Formula, Space group, System, Theory, Remark, Result
ordered Hf0.5Zr0.5O2, "Pc, no. 7", "C on the O site, on the O site with 2 Hf + 2 Zr neighbours at a mean 2.19 Å, net spin 0 μB at charge +2 and 1 μB at charge +1, in a metastable form at charge +2", HISS, "one charge is never the lowest (negative U); such barriers missed their lab check, and real ones can be far lower", "classical electron-capture energy barrier from the crossing of the configuration-coordinate curves, initial charge +2 0.58 eV; nonradiative electron capture barrier in the Marcus approximation, charge state +2 before capture 0.50 eV"
alpha-quartz silicon dioxide, "P3221, no. 154", "Mg–vacancy defect pair (Mg_Si–V_O), net spin 0 μB at charge +2 and 1 μB at charge +1, in a metastable form at charge +1", DD-r2SCAN, "it has rearranged away from the named sites; a lower electronic state was found; an unsure charge correction; one vibration describes it poorly; from an extrapolated curve; such barriers missed their lab check, and real ones can be far lower", "classical electron-capture energy barrier from the crossing of the configuration-coordinate curves, initial charge +2 0.36 eV"
monoclinic hafnium dioxide, "P21/c, no. 14", "Si–vacancy defect pair (Si_Hf–V_O), on the O site with 3 Hf neighbours at a mean 2.08 Å, net spin 1 μB at charge -1 and 0 μB at charge -2", HSE, "such barriers missed their lab check, and real ones can be far lower", "classical electron-capture energy barrier from the crossing of the configuration-coordinate curves, initial charge -1 0.02 eV; nonradiative electron capture barrier in the Marcus approximation, charge state -1 before capture 0.02 eV"
β-Ga2O3, C2/m, "N on O's site next to a vacancy of O, on the O site with 4 Ga neighbours at a mean 2.01 Å and the O site with 4 Ga neighbours at a mean 2.01 Å, net spin 1 μB at charge +2 and 0 μB at charge +1, in a metastable form at charge +2", DD-r2SCAN, "the host also self-traps holes; from an extrapolated curve; such barriers missed their lab check, and real ones can be far lower", "classical barrier to hole trapping by the defect in charge state +1, from configuration-coordinate curves 0.03 eV"
β-Si3N4, P63/m, "vacancy of N next to interstitial H, on the N site with 3 Si neighbours at a mean 1.73 Å, net spin 1 μB at charge +1 and 0 μB at charge 0, in a metastable form at charge +1", r²SCAN, "one charge is never the lowest (negative U); such barriers missed their lab check, and real ones can be far lower", "classical electron-capture energy barrier from the crossing of the configuration-coordinate curves, initial charge +1 1.72 eV"
zincite (zinc(II) oxide), -, "Cr on the Zn site, net spin 2 μB at charge +2 and 3 μB at charge +1", HSE, "from an extrapolated curve; such barriers missed their lab check, and real ones can be far lower", "classical electron-capture energy barrier from the crossing of the configuration-coordinate curves, initial charge +2 0.01 eV; nonradiative electron capture barrier in the Marcus approximation, charge state +2 before capture 0.01 eV; E_b (Marcus), hole capture, q = +1 0.01 eV"
θ-Al2O3, C2/m, "N on O's site, on the O site with 3 Al neighbours at a mean 1.83 Å, net spin 0 μB at charge +3 and 1 μB at charge +2", HSE, "it has rearranged away from the named sites; the same atoms are lower as another defect; a lower electronic state was found; the carrier changes its orbital on the way; one vibration describes it poorly; such barriers missed their lab check, and real ones can be far lower", "classical barrier to hole trapping by the defect in charge state +2, from configuration-coordinate curves 0.82 eV"
monoclinic zirconium oxide, "P21/c, no. 14", "Au on the Zr site, net spin 0 μB at charge -1 and 1 μB at charge -2", r²SCAN, "the host also self-traps holes; such barriers missed their lab check, and real ones can be far lower", "classical barrier to hole trapping by the defect in charge state -2, from configuration-coordinate curves 0.62 eV; E_b (Marcus), hole capture, q = -2 0.48 eV"